compound; case; method; remark; quadrupole coupling C_Q of ¹¹⁵In [MHz]
InGaZnO4 with an amorphous structure; "In atom (bonded to 5 O; to 6 O without the defect; 3.78 Å from the defect) at interstitial H (charge -1; as a hydroxyl; nearest metals Zn at 2.4 Å, Ga at 2.5 Å, Ga at 2.5 Å, In at 2.7 Å and Zn at 3.2 Å)"; HSE06 on r2SCAN geometries; "such values missed their lab check, which had only other elements; a learned potential made the glass; metals trap two of the electrons, and in HSE06 such forms are almost never as stable as charge +1; includes a lasting rearrangement of the glass; the sign means little, as η is near 1"; 161